HBr adsorbed on bare TiN(100), coverage 0.86 per nm², intact by r²SCAN+rVV10 (remark: the program warned about an electronic state; at best metastable, as a reacted form is lower in r2SCAN+rVV10) => shortest non-bonded adsorbate Br to surface Ti distance 3.70 Å, largest Br-H bond length change, adsorbed minus free molecule 0.015 Å